We ran DFT (r2SCAN) on monoclinic Ba3 O8 P2 in P2_1/c and found that its energy separation ΔE to the next valence band is 0.00 eV.

We ran DFT (r2SCAN) on orthorhombic F2 K4 O1 in Pbam and found that its energy separation ΔE to the next valence band is 0.00 eV.